Calculated properties

Calculations on monoclinic ZrPtSe4 in P2/m with LDA (remark: doubtful: it includes the strain energy of another functional's geometry) yield a ΔHf of -0.78 eV atom⁻¹.
Calculations on orthorhombic Ga2Al2As3Sb in Pmm2 with PET-OMAD-S (machine-learned potential) yield a ΔHf of -0.29 eV atom⁻¹.
With SevenNet-l3i5 (machine-learned potential), we obtain for bixbyite gallia a ΔHf of -1.82 eV atom⁻¹. As measured, Ga2O3 (C2/m) has a formation enthalpy of -259.9 kcal/mol, or -2.254 eV/atom (298 K).
Calculations on rhombohedral La2GaAlO6 in R-3 with LDA yield a ΔHf of -3.44 eV atom⁻¹.
Calculations on monoclinic CoIrPt4Ni2Si8 in Cm with PBE yield a ΔHf of -0.62 eV atom⁻¹.
With MACE-MPA-0 (machine-learned potential), we obtain for tetragonal LaBi2Pb in P4/mmm a ΔHf of -0.55 eV atom⁻¹.
Calculations on Cs2SnI6 in Fm-3m with r2SCAN (remark: doubtful: it includes the strain energy of another functional's geometry) yield a ΔHf of -1.22 eV atom⁻¹.
With PET-OMAD-S (machine-learned potential), we obtain for Ga2PSb in R3m a ΔHf of -0.19 eV atom⁻¹.
With PET-OMat-S (machine-learned potential), we obtain for monoclinic Y3ScAl2N6 in C2 a ΔHf of -1.42 eV atom⁻¹.
Calculations on Mg17La2 in P63/mmc with PBE yield a ΔHf of -0.08 eV atom⁻¹.
With PBE, we obtain for cubic SnOS in P213 (remark: doubtful: it includes the strain energy of another functional's geometry) a ΔHf of -0.72 eV atom⁻¹.
Calculations on monoclinic Ag2TaNbO6 in C2 with SevenNet-0 (machine-learned potential) yield a ΔHf of -1.92 eV atom⁻¹.
Calculations on Ca2Pt3O8 in R-3m with WC yield a ΔHf of -1.54 eV atom⁻¹.
With r2SCAN+D3(BJ), we obtain for rhombohedral BiSbSe3 in R3m a ΔHf of -0.35 eV atom⁻¹.
Calculations on a 2D sheet of SnGeSb4Se8 with PBEsol yield a ΔHf of -0.25 eV atom⁻¹.
Calculations on monoclinic HfSnPt2S8 in C2/m with MACE-MPA-0 (machine-learned potential) (remark: doubtful: it includes the strain energy of another functional's geometry) yield a ΔHf of -0.58 eV atom⁻¹.
Calculations on orthorhombic YScInN3 in Imm2 with MACE-MPA-0 (machine-learned potential) yield a ΔHf of -1.11 eV atom⁻¹.
With SevenNet-0 (machine-learned potential), we obtain for trigonal Bi3YLu2O9 in P31m a ΔHf of -2.37 eV atom⁻¹.
With PBE+D3(BJ), we obtain for a sheet of HfTiS2Se2 in Pm (1 layer) a ΔHf of -1.27 eV atom⁻¹.
With WC, we obtain for scheelite-type BaMoO4 in I41/a (remark: doubtful: it includes the strain energy of another functional's geometry) a ΔHf of -2.58 eV atom⁻¹. Experiment gives it a formation enthalpy of -373.8 kcal/mol (298 K).
With PBEsol, we obtain for rhombohedral potassium yttrium tetrafluoride in R-3m a ΔHf of -3.71 eV atom⁻¹.
With r2SCAN, we obtain for tetragonal SrCu2Sb2 in P4/nmm a ΔHf of -0.51 eV atom⁻¹.
Calculations on cubic potassium bromoplatinate with PW91 (remark: doubtful: it includes the strain energy of another functional's geometry) yield a ΔHf of -1.11 eV atom⁻¹. Measurements on it find a formation enthalpy of -1033.4 kJ/mol (single crystal, 298 K).
Calculations on orthorhombic HfZrSi2 in Pmc21 with PBE (remark: doubtful: it includes the strain energy of another functional's geometry) yield a ΔHf of -0.88 eV atom⁻¹.